Simulation summary

Sr2Ge (Fm-3m) by HSE06 => computed band gap 0.77 eV
Pb4CdSTe4 (R3m) by LDA => computed band gap 0.31 eV
Rb3K2AgBiSb (R3m) by revPBE0 => computed band gap 1.52 eV
BaSrPb2O6 (I-42m) by HSE06 => computed band gap 0.63 eV
CaCdC2N4 (R-3m), (1,1) superlattice by DSH => computed band gap 5.22 eV
GaAl4SbAs4 (Imm2), 6 GPa by HSE06 => computed band gap 1.35 eV
Sr6Si2N (Fm-3m) by PBEsol => computed band gap 0.00 eV
Ga7N3Sb4 (R3) by optB88-vdW => computed band gap 0.00 eV